Simulation summary

[r²SCAN] TbRu2Si2 (space group I4/mmm): plasma frequency = 4.81 eV, rms Fermi velocity = 5.99 ×10⁵ m/s, resistivity times mean free path = 13.3 ×10⁻¹⁶ Ω m², lowest plasma frequency = 4.25 eV, highest plasma frequency = 5.75 eV, resistivity times mean free path along best axis = 9.66 ×10⁻¹⁶ Ω m²
[r²SCAN] AgSbSe2 (space group I41/amd): plasma frequency = 1.96 eV, rms Fermi velocity = 5.63 ×10⁵ m/s, resistivity times mean free path = 79.0 ×10⁻¹⁶ Ω m², lowest plasma frequency = 0.72 eV, highest plasma frequency = 2.34 eV, resistivity times mean free path along best axis = 56.4 ×10⁻¹⁶ Ω m²